Relaxed structures from a DFT study of the reaction Si-N + H2 → Si-H + H-N of one molecule with one Si-N bond in amorphous Si4O5N2

They can include metastable forms, forms that only their symmetry keeps from distorting, and reference structures, such as a clean host or a free molecule. Many lattices were held, and may come from another functional. Learned potentials proposed many of the starting structures, and made any amorphous part.

A cell of the film with the gas or its products, at a minimum along the reaction's path (2 H, 20 N, 50 O and 40 Si atoms), relaxed in r2SCAN+rVV10:
112
Lattice="11.6314 -0.2561 0.1706 -0.2457 10.8403 -0.216 0.1691 -0.2202 11.2723" pbc="T T T"
O 3.52 6.362 0.109
Si 8.238 3.364 0.158
O 6.811 9.898 0.202
N 11.217 9.097 0.51
N 8.328 8.073 0.66
O 10.667 0.774 0.846
O 5.247 1.01 0.87
O 7.871 4.774 0.902
O 2.01 8.215 0.864
O 5.355 4.958 1.028
N 2.613 1.875 1.264
O 8.921 2.479 1.343
Si 9.831 8.467 1.349
Si 2.994 7.085 1.469
Si 0.609 8.678 1.537
Si 7.585 9.439 1.591
O 0.094 3.027 1.799
Si 4.078 1.344 1.949
Si 10.336 1.896 1.946
Si 6.686 5.025 1.946
N 10.855 7.414 2.235
Si 1.539 2.581 2.438
O 4.242 7.572 2.417
N 9.066 9.688 2.382
O 2.051 6.269 2.482
O 6.647 6.479 2.649
O 6.426 9.69 2.68
O 4.502 2.608 2.857
N 1.06 9.543 2.902
O 3.754 0.104 2.988
O 6.742 3.906 3.105
O 2.017 3.876 3.299
Si 5.31 6.93 3.46
N 1.403 1.363 3.636
N 10.181 1.35 3.558
Si 1.435 5.326 3.634
O 6.596 1.374 3.665
O 11.438 5.161 3.681
Si 10.662 6.596 3.714
Si 2.331 -0.089 3.764
Si 5.812 2.769 3.765
Si 9.597 -0.236 4.005
Si 6.705 -0.147 4.161
O 4.644 5.627 4.215
O 9.114 6.338 4.176
Si 0.317 9.401 4.466
Si 11.541 1.118 4.641
O 5.891 7.881 4.623
N 10.725 10.326 4.798
N 11.506 7.539 4.913
O 5.226 10.329 4.911
N 8.19 -0.267 5
O 1.727 5.861 5.168
N 1.789 10.099 5.191
N 5.381 3.202 5.37
Si 5.349 4.945 5.527
O 6.846 5.549 5.519
Si 8.426 5.785 5.548
O 0.094 2.348 5.742
Si 5.274 8.904 5.688
O 9.075 4.344 5.872
Si 0.774 6.949 5.936
O 3.789 8.445 5.987
O 9.091 1.871 6.417
Si 8.184 0.555 6.512
Si 2.498 9.262 6.52
O 6.724 1.212 6.727
Si 5.396 2.131 6.734
O 8.748 6.795 6.773
O 4.597 5.394 6.888
O 1.501 8.037 6.882
O 6.111 9.03 7.045
O 4.236 1.035 7.087
Si 9.04 3.33 7.115
O 11.293 6.048 7.077
Si 11.525 2.023 7.521
Si 10.047 6.886 7.739
N 8.321 10.447 7.684
O 11.137 0.454 7.846
O 10.332 8.491 7.849
N 10.455 3.286 8.021
O 2.939 9.946 7.954
O 1.29 2.695 8.07
N 5.305 3.107 8.101
O 7.847 3.735 8.166
Si 9.953 10.066 8.182
Si 4.479 4.6 8.304
Si 6.865 9.724 8.304
Si 4.252 0.279 8.563
O 2.93 4.656 8.721
O 9.827 5.914 9.053
N 5.904 -0.063 9.234
Si 6.553 3.566 9.167
Si 1.635 3.821 9.198
O 7.42 8.482 9.218
Si 10.473 4.412 9.325
O 0.409 4.823 9.54
N 5.582 4.991 9.578
H 8.894 1.34 9.809
O 10.234 10.091 9.769
N 3.956 1.214 9.988
H 9.289 1.01 10.344
O 1.37 0.373 10.511
N 6.914 2.51 10.519
O 1.929 3.002 10.539
O 9.579 3.684 10.46
Si 5.67 1.119 10.553
Si 7.271 8.178 10.788
Si 2.498 1.521 10.854
Si 11.32 10.342 10.941
Si 5.232 5.753 11.052
O 6.077 7.138 11.074

A cell of the film with the gas or its products, at a minimum along the reaction's path (2 H, 20 N, 50 O and 40 Si atoms), relaxed in r2SCAN+rVV10:
112
Lattice="11.6314 -0.2561 0.1706 -0.2457 10.8403 -0.216 0.1691 -0.2202 11.2723" pbc="T T T"
O 3.694 6.119 0.237
O 6.847 9.919 0.209
Si 9.064 3.999 0.547
N 11.168 9.113 0.485
N 8.318 8.078 0.643
O 5.036 0.591 0.678
O 1.966 8.006 0.737
O 5.934 4.896 0.755
O 10.398 0.77 0.976
N 2.618 1.754 1.225
O 8.459 5.275 1.341
Si 9.821 8.413 1.347
Si 3.007 6.973 1.437
Si 0.607 8.595 1.42
Si 7.612 9.434 1.596
O 9.344 2.962 1.737
Si 4.09 1.17 1.837
O 0.274 2.88 1.822
Si 6.98 5.162 1.96
Si 10.469 1.895 2.125
N 10.865 7.312 2.142
O 4.183 7.62 2.383
N 9.088 9.599 2.445
Si 1.676 2.455 2.494
O 4.711 2.485 2.549
O 2.099 6.174 2.49
O 6.608 6.583 2.592
O 6.46 9.697 2.688
N 1.079 9.474 2.773
O 3.8 0.03 2.981
O 6.835 3.934 3.009
O 2.158 3.774 3.314
Si 5.26 6.951 3.393
Si 2.126 10.629 3.498
O 6.719 1.371 3.638
Si 5.9 2.753 3.598
O 11.484 5.011 3.561
Si 1.477 5.196 3.603
Si 10.699 6.447 3.608
N 1.502 1.275 3.722
N 10.291 1.273 3.683
Si 9.416 10.527 3.843
O 4.644 5.594 4.078
Si 6.768 -0.146 4.172
O 9.189 6.166 4.178
Si 0.352 9.262 4.346
N -0.066 7.654 4.605
O 5.851 7.848 4.574
Si 11.64 1.001 4.75
N 10.8 10.192 4.829
O 5.264 10.308 4.891
N 8.243 -0.268 5.036
N 1.825 9.909 5.069
N 5.342 3.166 5.182
O 1.681 5.683 5.164
Si 5.376 4.909 5.375
O 6.889 5.472 5.37
Si 8.453 5.729 5.57
Si 5.297 8.873 5.653
O 0.135 2.242 5.855
Si 0.738 6.819 5.865
O 9.054 4.339 6.123
O 3.839 8.411 6.05
Si 2.451 9.123 6.432
Si 8.175 0.578 6.537
O 6.695 1.219 6.631
O 9.128 1.867 6.555
Si 5.344 2.104 6.576
O 4.678 5.447 6.733
O 8.698 6.84 6.734
O 1.501 7.876 6.801
O 4.16 1.02 6.938
O 6.235 8.899 6.934
O 11.185 6.043 6.988
Si 9.065 3.287 7.333
Si 11.548 1.976 7.641
Si 9.998 6.926 7.707
N 8.228 10.489 7.734
O 2.681 9.937 7.815
N 5.309 3.124 7.895
O 10.27 8.523 7.913
O 11.101 0.428 7.966
O 1.354 2.634 8.115
Si 4.588 4.643 8.137
N 10.502 3.257 8.228
Si 6.777 9.669 8.243
Si 9.839 10.089 8.27
Si 4.035 0.216 8.377
O 7.884 3.534 8.421
O 3.065 4.644 8.57
O 9.876 5.947 9.034
N 5.647 -0.266 9.055
Si 6.429 3.399 9.141
Si 1.791 3.854 9.111
O 0.722 5.059 9.187
O 7.393 8.495 9.2
Si 10.76 4.579 9.337
N 5.638 4.947 9.473
N 3.678 1.044 9.837
O 9.979 10.169 9.872
Si 5.322 0.815 10.386
N 6.313 2.203 10.354
O 2.003 3.109 10.527
O 1.074 0.557 10.555
Si 2.356 1.539 10.82
Si 7.268 8.213 10.773
H 8.239 3.211 10.932
O 10.462 4.184 10.885
Si 5.394 5.695 10.973
O 6.051 7.175 10.987
Si 11.346 -0.432 11.234
H 6.622 2.48 11.278

A cell of the film after the reaction (2 H, 20 N, 50 O and 40 Si atoms), relaxed in r2SCAN+rVV10:
112
Lattice="11.6314 -0.2561 0.1706 -0.2457 10.8403 -0.216 0.1691 -0.2202 11.2723" pbc="T T T"
O 3.658 6.165 0.183
O 6.845 9.915 0.213
Si 9.062 3.941 0.544
N 11.161 9.154 0.507
O 5.045 0.587 0.675
O 1.963 8.041 0.739
N 8.323 8.083 0.651
O 5.827 4.884 0.77
O 10.352 0.824 0.967
N 2.626 1.74 1.229
O 8.363 5.241 1.209
Si 3.002 6.993 1.418
Si 9.821 8.427 1.356
Si 0.604 8.621 1.426
Si 7.612 9.437 1.602
Si 4.097 1.151 1.838
O 0.302 2.862 1.826
O 9.405 3.055 1.837
Si 6.932 5.143 1.923
Si 10.482 1.917 2.148
N 10.87 7.323 2.139
O 4.193 7.613 2.363
Si 1.7 2.45 2.505
O 2.105 6.177 2.47
N 9.086 9.608 2.453
O 4.707 2.465 2.558
O 6.614 6.568 2.579
O 6.459 9.697 2.692
N 1.079 9.482 2.785
O 3.806 0.01 2.981
O 6.828 3.922 2.984
O 2.177 3.78 3.31
Si 5.266 6.947 3.379
Si 2.136 10.625 3.51
O 6.729 1.368 3.642
Si 5.902 2.745 3.596
O 11.498 5.015 3.55
Si 1.491 5.201 3.59
Si 10.709 6.448 3.602
N 1.525 1.278 3.741
N 10.311 1.269 3.694
Si 9.424 10.53 3.854
O 4.648 5.592 4.067
Si 6.774 -0.148 4.178
O 9.197 6.155 4.163
Si 0.357 9.262 4.357
N -0.064 7.653 4.606
O 5.857 7.845 4.563
Si 11.656 0.999 4.763
N 10.806 10.193 4.843
O 5.27 10.304 4.897
N 8.248 -0.267 5.042
N 1.833 9.904 5.079
N 5.347 3.166 5.178
O 1.692 5.688 5.152
Si 5.38 4.909 5.364
O 6.894 5.471 5.358
Si 8.459 5.727 5.557
Si 5.303 8.863 5.651
O 0.144 2.242 5.865
Si 0.744 6.814 5.861
O 3.845 8.394 6.042
O 9.051 4.339 6.125
Si 2.462 9.111 6.435
Si 8.175 0.579 6.542
O 6.695 1.22 6.635
O 9.127 1.868 6.559
Si 5.343 2.105 6.573
O 4.679 5.452 6.72
O 8.709 6.844 6.716
O 1.507 7.868 6.803
O 4.159 1.022 6.94
O 6.231 8.892 6.94
O 11.191 6.039 6.986
Si 9.063 3.288 7.336
Si 11.549 1.977 7.649
Si 10.003 6.925 7.7
N 8.228 10.487 7.736
O 2.699 9.922 7.817
N 5.303 3.132 7.886
O 10.27 8.522 7.918
O 11.1 0.428 7.973
O 1.351 2.635 8.131
Si 4.582 4.651 8.124
N 10.502 3.259 8.225
Si 6.777 9.667 8.246
Si 9.838 10.088 8.275
Si 4.039 0.215 8.379
O 7.882 3.533 8.429
O 3.058 4.652 8.556
O 9.874 5.947 9.026
N 5.653 -0.257 9.055
Si 6.418 3.408 9.134
Si 1.793 3.861 9.119
O 0.717 5.058 9.202
O 7.391 8.494 9.206
Si 10.755 4.578 9.337
N 5.63 4.958 9.46
N 3.672 1.035 9.84
O 9.971 10.175 9.878
Si 5.32 0.822 10.387
N 6.287 2.227 10.358
O 2.027 3.121 10.535
O 1.052 0.591 10.569
Si 2.357 1.545 10.826
Si 7.272 8.209 10.779
O 10.44 4.17 10.874
H 8.316 2.962 10.981
Si 5.363 5.704 10.957
O 6.063 7.163 10.995
Si 11.323 -0.395 11.248
H 6.545 2.537 11.289

A cell of the film with the gas or its products, at a minimum along the reaction's path (2 H, 20 N, 50 O and 40 Si atoms), relaxed in r2SCAN+rVV10:
112
Lattice="11.6007 0.2662 -0.1371 0.2662 11.3805 0.1104 -0.1371 0.1104 11.2703" pbc="T T T"
O 8.323 3.079 0.314
N 5.724 4.03 0.452
O 10.559 6.395 0.515
Si 4.717 7.841 0.479
Si 4.106 3.371 0.612
O 5.835 6.68 0.601
O 3.025 4.572 0.671
O 3.28 7.183 0.818
Si 2.217 5.967 0.851
O 10.124 9.196 1.023
Si 4.345 10.633 1.085
Si 7.118 3.502 1.33
O 4.782 9.124 1.454
O 5.209 0.187 1.599
N 0.119 0.655 1.566
N 9.037 11.572 1.645
O 2.932 11.115 1.694
O 4.053 2.549 2
Si 11.072 5.965 1.972
Si 10.212 0.917 2.205
O 10.707 4.385 2.204
Si 9.412 10.02 2.232
N 6.654 2.217 2.32
N 1.204 5.914 2.291
O 7.999 4.453 2.363
Si 1.47 0.093 2.559
Si 5.148 1.48 2.563
Si 7.857 1.112 2.764
N 9.357 2.117 3.025
Si 9.378 3.842 3.003
O 10.143 6.819 2.975
O 10.642 10.792 3.262
N 8.691 9.09 3.436
O 1.453 10.071 3.492
O 1.79 1.233 3.642
O 2.123 3.828 3.775
Si 1.738 5.393 3.874
N 7.4 11.461 3.894
O 4.561 1.052 3.995
O 6.23 8.611 4.015
Si 9.686 7.877 4.09
Si 7.295 9.888 4.277
Si 11.768 10.094 4.311
O 9.614 4.405 4.508
O 3.019 6.203 4.481
Si 1.852 2.494 4.659
N 11.212 8.539 4.734
N 0.437 5.56 5.049
Si 11.038 4.449 5.279
O 8.907 7.162 5.302
N 0.343 2.706 5.415
H 9.243 11.067 5.402
Si 4.197 0.979 5.538
Si 5.856 8.429 5.604
O 4.277 8.191 5.74
O 0.253 10.862 5.667
N 3.088 2.272 5.865
Si 3.292 6.941 5.921
Si 0.338 7.065 5.933
H 9.376 10.537 5.907
N 6.728 9.845 5.991
O 3.549 11.052 6.052
O 1.839 7.543 6.343
O 5.505 0.929 6.507
O 6.577 7.223 6.456
Si 8.167 7.184 6.759
N 10.727 4.278 6.966
O 3.928 5.945 7.03
Si 0.04 2.57 7.124
Si 11.712 11.205 7.138
N 11.016 7.148 7.233
Si 6.695 11.062 7.168
O 11.053 1.364 7.413
Si 2.899 2.511 7.56
O 8.736 8.461 7.622
Si 3.096 10.923 7.611
N 8.611 5.831 7.685
O 10.759 10.028 7.678
O 8.176 11.58 7.694
O 6.222 4.617 7.84
Si 10.315 5.643 7.835
O 1.555 10.556 7.846
O 1.378 2.923 7.955
Si 4.667 5.01 8.127
Si 10.31 8.52 8.07
O 3.867 3.626 8.158
O 3.934 9.715 8.25
N 3.144 1.016 8.36
Si 7.627 4.839 8.638
N 6.311 10.614 8.863
O 8.495 3.503 9.003
Si 7.863 11.23 9.279
O 10.748 5.563 9.389
Si 4.875 9.987 9.542
O 4.644 5.663 9.63
N 10.649 8.298 9.762
O 7.712 1.217 10.006
O 8.815 10.166 10.032
Si 2.934 1.054 10.073
O 7.237 5.566 10.059
Si 8.702 2.467 10.248
O 4.922 8.542 10.271
Si 11.158 6.77 10.385
O 1.33 1.047 10.463
O 10.27 2.003 10.462
O 11.313 10.861 10.607
O 3.556 2.422 10.71
Si 10.203 9.676 10.703
N 4.052 11.015 10.68
Si 5.795 5.576 10.799
O 1.139 6.366 10.833
Si 11.478 0.991 10.943

A cell of the film with the gas or its products, at a minimum along the reaction's path (2 H, 20 N, 50 O and 40 Si atoms), relaxed in r2SCAN+rVV10:
112
Lattice="11.6007 0.2662 -0.1371 0.2662 11.3805 0.1104 -0.1371 0.1104 11.2703" pbc="T T T"
O 8.341 2.997 0.304
N 5.753 3.96 0.453
O 10.591 6.343 0.506
Si 4.751 7.777 0.462
Si 4.131 3.31 0.601
O 5.868 6.616 0.589
O 3.052 4.512 0.66
Si 2.247 5.909 0.838
O 3.312 7.122 0.8
O 10.119 9.124 1.009
Si 4.373 10.563 1.097
Si 7.148 3.423 1.33
O 4.821 9.054 1.444
N 0.149 0.582 1.568
O 2.954 11.018 1.717
O 5.502 11.489 1.746
N 9.036 11.509 1.651
O 4.072 2.484 1.988
Si 11.106 5.909 1.96
Si 10.229 0.845 2.186
O 10.745 4.327 2.177
Si 9.418 9.951 2.221
N 6.684 2.144 2.333
O 8.034 4.381 2.35
N 1.238 5.86 2.282
Si 5.168 1.43 2.561
Si 1.763 11.414 2.689
Si 7.899 1.059 2.805
N 9.404 2.059 3.01
Si 9.423 3.78 2.982
O 10.18 6.761 2.966
O 10.664 10.703 3.212
N 8.715 9.022 3.439
O 1.838 1.194 3.632
O 1.474 10.05 3.572
O 2.16 3.78 3.777
Si 1.771 5.344 3.868
O 4.62 1.009 4.006
O 6.252 8.586 4.006
N 7.53 11.425 4.008
Si 9.711 7.809 4.085
Si 7.344 9.841 4.305
Si 11.744 10.048 4.318
O 9.664 4.359 4.48
O 3.052 6.152 4.476
Si 1.888 2.446 4.66
N 11.231 8.48 4.736
N 0.472 5.509 5.042
Si 11.076 4.396 5.269
O 8.934 7.083 5.292
N 0.379 2.651 5.416
Si 4.239 0.93 5.543
O 11.651 11.119 5.507
Si 5.879 8.366 5.589
H 7.789 3.11 5.716
O 4.301 8.133 5.74
H 7.638 2.385 5.81
N 3.12 2.216 5.869
Si 3.319 6.881 5.922
Si 0.365 7.01 5.931
N 6.759 9.766 6.004
O 3.603 10.993 6.043
O 1.867 7.482 6.347
O 6.598 7.144 6.423
O 5.543 0.872 6.514
Si 8.185 7.11 6.745
N 10.753 4.231 6.951
O 3.955 5.881 7.029
Si 0.061 2.523 7.125
Si 11.665 11.172 7.12
N 11.035 7.096 7.226
Si 6.726 10.996 7.158
O 11.057 1.331 7.436
Si 2.918 2.452 7.563
O 8.744 8.385 7.615
Si 3.102 10.867 7.587
N 8.632 5.761 7.674
O 10.746 9.984 7.69
O 1.547 10.511 7.717
O 8.221 11.484 7.668
O 6.248 4.549 7.84
Si 10.337 5.59 7.826
O 1.401 2.874 7.955
Si 4.694 4.944 8.126
Si 10.318 8.466 8.06
O 3.894 3.56 8.162
O 3.914 9.665 8.27
N 3.147 0.95 8.357
Si 7.657 4.768 8.632
N 6.328 10.561 8.85
O 8.532 3.437 8.998
Si 7.892 11.156 9.258
O 10.772 5.503 9.379
Si 4.893 9.936 9.536
O 4.674 5.595 9.63
N 10.67 8.235 9.749
O 7.75 1.147 9.977
O 8.829 10.09 10.022
Si 2.958 0.989 10.072
O 7.27 5.491 10.056
Si 8.734 2.396 10.239
O 4.954 8.486 10.258
Si 11.184 6.711 10.372
O 1.357 0.97 10.467
O 10.3 1.935 10.47
O 11.328 10.792 10.608
O 3.577 2.361 10.701
Si 10.216 9.606 10.694
N 4.087 10.962 10.692
Si 5.828 5.505 10.796
O 1.166 6.305 10.822
Si -0.096 0.652 11.084

A cell of the film after the reaction (2 H, 20 N, 50 O and 40 Si atoms), relaxed in r2SCAN+rVV10:
112
Lattice="11.6007 0.2662 -0.1371 0.2662 11.3805 0.1104 -0.1371 0.1104 11.2703" pbc="T T T"
O 8.393 3.182 0.306
N 5.791 4.054 0.437
O 10.614 6.425 0.426
Si 4.767 7.867 0.476
Si 4.178 3.402 0.592
O 3.097 4.601 0.63
O 5.873 6.694 0.582
Si 2.268 5.983 0.783
O 3.315 7.213 0.757
O 10.33 9.255 0.887
Si 4.377 10.635 1.171
Si 7.171 3.518 1.331
N 0.163 0.625 1.549
O 4.819 9.116 1.496
N 9.056 11.576 1.604
O 5.265 0.165 1.679
O 2.981 11.101 1.796
Si 11.129 5.939 1.864
O 4.11 2.568 1.976
O 10.746 4.366 2.091
Si 9.508 10.004 2.059
Si 10.241 0.91 2.155
N 1.251 5.894 2.214
N 6.718 2.206 2.306
O 8.029 4.469 2.374
Si 1.482 0.076 2.593
Si 5.197 1.512 2.565
Si 7.934 1.124 2.801
Si 9.437 3.85 2.938
O 10.215 6.76 2.89
N 9.43 2.134 2.961
N 8.755 8.989 3.14
O 10.662 10.761 3.175
O 1.466 10.072 3.546
O 1.818 1.208 3.672
O 2.109 3.782 3.707
Si 1.758 5.354 3.799
O 4.656 1.122 4.026
Si 9.731 7.843 3.952
N 7.655 11.53 4.081
O 6.371 9.069 4.266
Si 7.783 9.925 4.303
Si 11.73 10.095 4.28
O 9.671 4.406 4.439
O 3.058 6.112 4.416
Si 1.858 2.489 4.653
N 11.219 8.521 4.653
N 0.47 5.544 4.981
Si 11.072 4.446 5.234
O 8.957 7.111 5.164
N 0.355 2.695 5.401
Si 4.216 1.031 5.547
O 4.284 8.136 5.517
O 11.657 11.169 5.466
H 8.506 9.619 5.552
Si 5.824 8.541 5.677
Si 3.321 6.904 5.823
Si 0.36 7.054 5.846
N 3.084 2.296 5.87
O 3.624 11.075 6.083
O 1.869 7.521 6.243
O 6.628 7.235 6.288
O 5.515 1.041 6.532
Si 8.208 7.154 6.613
N 6.203 9.685 6.847
N 10.744 4.296 6.915
O 3.98 5.988 6.992
Si 0.035 2.583 7.105
N 11.031 7.159 7.141
Si 11.651 11.245 7.077
O 11.018 1.394 7.404
Si 6.546 11.222 7.419
O 8.739 8.409 7.549
Si 2.89 2.539 7.568
N 8.622 5.82 7.58
H 6.535 9.123 7.634
O 10.713 10.056 7.615
Si 3.094 10.962 7.625
O 1.532 10.611 7.701
O 6.237 4.617 7.817
Si 10.327 5.664 7.762
O 8.118 11.586 7.752
O 1.364 2.931 7.953
Si 10.317 8.528 7.972
O 3.847 3.677 8.139
Si 4.686 5.037 8.101
N 3.148 1.05 8.383
O 3.875 9.794 8.394
Si 7.655 4.871 8.585
O 8.557 3.566 8.984
N 6.259 10.915 9.147
O 10.767 5.609 9.313
Si 7.902 11.312 9.376
O 4.684 5.689 9.608
N 10.729 8.34 9.654
Si 4.855 10.099 9.656
O 7.272 5.618 10
O 8.843 10.162 10.008
Si 2.972 1.105 10.104
O 7.904 1.286 10.057
Si 8.817 2.582 10.257
Si 11.215 6.809 10.299
O 5.012 8.622 10.302
O 11.342 10.99 10.448
O 1.385 1.161 10.499
O 10.385 2.159 10.495
Si 10.304 9.738 10.568
O 3.651 2.466 10.68
Si 5.846 5.599 10.771
O 1.193 6.371 10.757
N 3.999 11.057 10.788
Si -0.068 0.801 11.065

A cell of the film with the gas or its products, at a minimum along the reaction's path (2 H, 20 N, 50 O and 40 Si atoms), relaxed in r2SCAN+rVV10:
112
Lattice="11.6314 -0.2561 0.1706 -0.2457 10.8403 -0.216 0.1691 -0.2202 11.2723" pbc="T T T"
Si 8.248 3.345 0.132
O 3.517 6.336 0.11
O 6.753 9.909 0.189
N 11.187 9.099 0.45
N 8.3 8.11 0.639
O 5.243 1.072 0.846
O 1.951 8.152 0.835
O 7.895 4.76 0.881
O 10.792 0.785 0.962
O 5.376 4.944 1.01
N 2.601 1.926 1.251
O 8.925 2.438 1.301
Si 9.804 8.503 1.322
Si 2.974 7.068 1.461
Si 0.576 8.685 1.499
Si 7.559 9.474 1.568
O 0.074 3.111 1.83
Si 4.069 1.392 1.927
Si 6.707 5.029 1.925
Si 10.343 1.936 1.97
N 10.817 7.449 2.221
N 9.046 9.739 2.347
Si 1.524 2.622 2.435
O 4.235 7.576 2.387
O 2.056 6.268 2.505
O 6.646 6.487 2.622
O 6.41 9.712 2.67
O 4.502 2.644 2.847
O 3.745 0.137 2.948
N 1.051 9.559 2.854
O 6.764 3.919 3.093
O 2.002 3.891 3.338
Si 5.307 6.942 3.433
N 1.383 1.379 3.602
N 10.156 1.399 3.578
Si 2.321 -0.067 3.717
O 6.589 1.393 3.652
O 11.418 5.197 3.677
Si 1.413 5.344 3.655
Si 10.643 6.632 3.704
Si 5.817 2.794 3.75
Si 9.583 -0.203 3.986
Si 6.694 -0.127 4.152
O 4.651 5.642 4.202
O 9.097 6.393 4.181
Si 0.313 9.424 4.426
Si 11.533 1.136 4.627
O 5.874 7.901 4.595
N 10.719 10.342 4.763
N 11.495 7.57 4.899
O 5.208 10.347 4.891
N 8.181 -0.252 4.99
N 1.789 10.119 5.143
O 1.69 5.883 5.191
N 5.388 3.231 5.354
Si 5.354 4.971 5.521
O 6.846 5.587 5.529
Si 8.425 5.837 5.56
O 0.108 2.354 5.733
Si 5.263 8.923 5.667
O 9.09 4.399 5.864
Si 0.747 6.992 5.941
O 3.78 8.469 5.987
O 9.076 1.905 6.38
Si 8.177 0.585 6.496
Si 2.487 9.302 6.492
O 6.71 1.225 6.696
Si 5.392 2.152 6.709
O 8.746 6.85 6.787
O 4.595 5.406 6.883
O 1.478 8.093 6.866
O 6.118 9.054 7.013
O 4.216 1.074 7.058
Si 9.049 3.36 7.085
O 11.275 6.119 7.109
Si 11.53 2.033 7.508
O 11.131 0.464 7.828
Si 10.022 6.929 7.788
N 8.545 -0.336 7.909
O 2.913 9.994 7.927
N 10.464 3.304 7.987
O 10.287 8.533 7.988
O 1.293 2.704 8.061
N 5.32 3.116 8.082
O 7.859 3.772 8.137
Si 9.914 10.133 8.232
Si 4.486 4.602 8.296
Si 6.841 9.758 8.284
Si 4.229 0.322 8.538
O 2.938 4.658 8.719
Si 6.576 3.57 9.14
O 9.798 5.907 9.068
N 5.878 -0.029 9.2
Si 1.63 3.837 9.185
O 7.384 8.514 9.204
Si 10.47 4.41 9.307
O 0.406 4.846 9.512
N 5.591 4.982 9.572
O 10.134 10.309 9.822
N 3.943 1.258 9.967
O 9.602 3.617 10.426
O 1.369 0.383 10.491
Si 5.662 1.145 10.522
N 6.964 2.485 10.469
O 1.893 3.021 10.533
Si 2.483 1.548 10.841
Si 7.237 8.196 10.772
H 3.697 9.102 10.79
Si 5.231 5.742 11.044
H 4.374 9.307 11.026
O 6.071 7.128 11.058
Si 11.552 -0.45 11.164

A cell of the film with the gas or its products, at a minimum along the reaction's path (2 H, 20 N, 50 O and 40 Si atoms), relaxed in r2SCAN+rVV10:
112
Lattice="11.6314 -0.2561 0.1706 -0.2457 10.8403 -0.216 0.1691 -0.2202 11.2723" pbc="T T T"
O 3.517 6.318 0.097
O 6.78 9.911 0.15
H 2.635 0.014 0.218
Si 8.278 3.348 0.162
N 11.155 9.112 0.449
N 8.29 8.09 0.639
O 5.235 1.082 0.832
O 7.886 4.792 0.821
O 1.952 8.134 0.82
O 10.577 0.742 0.991
O 5.379 4.939 1.02
N 2.611 2.063 1.324
Si 9.796 8.471 1.334
O 8.884 2.505 1.404
Si 2.971 7.048 1.448
Si 0.581 8.699 1.471
Si 7.558 9.468 1.553
O 0.052 3.065 1.837
Si 4.061 1.436 1.935
Si 6.727 5.037 1.907
Si 10.3 1.927 2.019
N 10.834 7.436 2.221
O 4.237 7.554 2.376
N 9.032 9.686 2.369
Si 1.511 2.641 2.48
O 2.071 6.226 2.49
O 6.668 6.494 2.595
O 6.393 9.75 2.626
N 1.062 9.55 2.84
O 3.753 0.167 2.949
O 4.569 2.659 2.858
O 6.823 3.937 3.084
O 1.972 3.874 3.432
Si 5.329 6.936 3.41
N 1.362 1.362 3.613
N 10.139 1.368 3.617
Si 2.324 -0.064 3.697
O 6.649 1.406 3.673
O 11.433 5.191 3.693
Si 1.427 5.347 3.674
Si 10.664 6.628 3.712
Si 5.883 2.809 3.751
Si 9.586 -0.248 3.994
Si 6.704 -0.127 4.137
O 4.694 5.648 4.215
O 9.126 6.385 4.215
Si 0.334 9.404 4.415
O 5.938 7.909 4.543
Si 11.525 1.098 4.648
N 10.721 10.298 4.77
N 7.934 10.55 4.767
N 11.522 7.554 4.907
O 5.221 10.339 4.881
N 1.809 10.105 5.125
O 1.736 5.896 5.193
N 5.464 3.248 5.361
Si 5.402 4.984 5.534
O 6.887 5.609 5.554
Si 8.472 5.813 5.595
Si 5.28 8.893 5.617
O 0.103 2.289 5.766
O 9.115 4.358 5.882
Si 0.777 6.979 5.947
O 3.793 8.398 5.862
O 9.101 1.865 6.409
Si 2.533 9.251 6.424
Si 8.199 0.546 6.481
O 6.74 1.202 6.7
Si 5.45 2.164 6.697
O 4.644 5.377 6.907
O 8.801 6.787 6.851
O 1.514 8.081 6.867
O 4.257 1.083 7.004
O 6.08 9.004 7.001
Si 9.09 3.323 7.109
O 11.333 6.076 7.123
Si 11.558 1.958 7.542
N 8.32 10.406 7.628
Si 10.09 6.865 7.837
O 3.058 9.914 7.841
O 11.138 0.397 7.879
O 1.338 2.621 8.043
N 10.501 3.246 8.017
O 10.342 8.473 8.028
N 5.337 3.061 8.12
O 7.887 3.743 8.149
Si 6.887 9.673 8.242
Si 9.907 10.061 8.238
Si 4.505 4.565 8.312
Si 4.355 0.255 8.413
O 2.956 4.6 8.703
O 9.909 5.837 9.118
N 5.967 -0.073 9.17
Si 6.607 3.549 9.152
Si 1.72 3.682 9.222
O 7.4 8.439 9.181
Si 10.553 4.324 9.354
O 0.481 4.67 9.604
N 5.616 4.95 9.586
O 9.935 10.227 9.845
N 3.99 1.014 9.963
O 1.015 0.576 10.36
H 3.908 0.079 10.463
Si 5.809 1.09 10.528
N 7.013 2.451 10.476
O 2.143 2.829 10.477
O 9.65 3.548 10.46
Si 7.242 8.174 10.759
Si 2.401 1.26 10.991
Si 5.233 5.729 11.046
O 6.047 7.136 11.046
Si 11.37 -0.441 11.16
